Calculated properties

Task: estimate the r2SCAN result for Ni8Rh2Ge (space group C2/m, No. 12).
Answer: n(Ni 3d) per atom summed over filled states 8.8, Ni 3d-band center vs. E_F (occupied states) -2.18 eV, n(Rh 4d) per atom summed over filled states 8.3, Rh 4d-band center vs. E_F (occupied states) -3.16 eV, n(Ge 4s) per atom summed over filled states 1.5 and Ge 4s-band center vs. E_F (occupied states) -10.05 eV

Task: estimate the r2SCAN shifted to the HSE06 gap result for LiHfPdIn (space group F-43m, No. 216).
Answer: refractive index n (λ → ∞) 4.33, high-frequency dielectric constant ε_∞ 18.7, refractive index at a wavelength of 589 nm 4.63, energy at which direct absorption first reaches 1 per micrometre 1.60 eV, theoretical energy difference ΔE (absorption onset minus band gap) 0.82 eV and energy at which direct absorption first reaches 10 per micrometre 1.61 eV

Task: estimate the r2SCAN result for La8AgZn2 (space group C2/m, No. 12).
Answer: Bader volume averaged over La sites 31.1 Å^3, Bader volume averaged over Ag sites 34.8 Å^3 and Bader volume averaged over Zn sites 31.3 Å^3

Task: estimate the r2SCAN result for Pd3GaSn (space group P2_1/m, No. 11).
Answer: unscreened Drude plasma energy 4.92 eV, smallest principal value of unscreened ħω_p 4.41 eV, lowest plasmon energy 12.25 eV, quasi-static Q_LSPR (−ε_1/ε_2) at 633 nm 0.37, solar absorptivity of the opaque material 38 % and luminous transmittance T_lum for a 10 nm thin film 29 %

Task: estimate the r2SCAN result for La2AuAl3 (space group P6_3/mmc, No. 194).
Answer: R at λ = 450 nm 58 %, R at λ = 550 nm 58 %, R at λ = 633 nm 59 % and R at λ = 650 nm 59 %

Task: estimate the r2SCAN+rVV10 result for Bi2Sn2Se5 (space group P-3m1, No. 164).
Answer: EFG tensor eigenvalue V_zz for Bi -1.16 ×10²¹ V/m², electric field gradient asymmetry η at the bismuth nucleus 0.00, absolute value of the nuclear quadrupole coupling constant of bismuth 11.9 MHz, highest-frequency Bi NQR line 1.98 MHz, EFG tensor eigenvalue V_zz for Sn -0.098 ×10²¹ V/m² and electric field gradient asymmetry η at the tin nucleus 0.00

Q: What does r2SCAN give for the 121Sb Mössbauer effect in Na2Sb4O7 (space group C2/c, No. 15)?
A: The site-averaged isomer shift δ_IS (rel. to InSb) is -2.27 mm/s.

Q: What does r2SCAN give for K2PaTaO6 (space group P4mm, No. 99)?
A: The Bader volume averaged over K sites is 17.4 Å^3, the Bader volume averaged over Pa sites is 15.4 Å^3, the Bader volume averaged over Ta sites is 9.5 Å^3 and the Bader volume averaged over O sites is 14.7 Å^3.

Task: estimate the r2SCAN result for BaHf(AsO4)2 (space group C2/m).
Answer: electron effective mass along [010] 0.50 m_0, electron m* (∥ a) 0.72 m_0 and out-of-plane (⊥ ab) electron effective mass m* 1.4 m_0

Q: What does r2SCAN give for Hf2Ir5GaB2 (space group P4/mbm)?
A: The Hf-5d N(E_F) per eV per Hf atom is 0.38, the Ir-5d N(E_F) per eV per Ir atom is 0.26, the Ga-4s N(E_F) per eV per Ga atom is 0.046, the Ga-4p N(E_F) per eV per Ga atom is 0.088 and the B-2p N(E_F) per eV per B atom is 0.11.

Q: What does r2SCAN give for LaPd6Al4 (space group P-6m2, No. 187)?
A: The unscreened Drude plasma energy is 4.04 eV, the smallest principal value of unscreened ħω_p is 3.75 eV, the lowest plasmon energy is 15.16 eV, the quasi-static Q_LSPR (−ε_1/ε_2) at 633 nm is 0.26, the solar absorptivity of the opaque material is 40 % and the luminous transmittance T_lum for a 10 nm thin film is 31 %.

Task: estimate the r2SCAN+rVV10 shifted to the HSE06 gap result for Rb2TcI4Br2 (space group C2/m).
Answer: theoretical energy difference ΔE (absorption onset minus band gap) 0.33 eV, energy at which direct absorption first reaches 10 per micrometre 2.39 eV, absorption coefficient at 589 nm from direct transitions 0.043 per μm and theoretical maximum power conversion efficiency of a 0.5 μm thick solar cell from direct absorption 15.1 %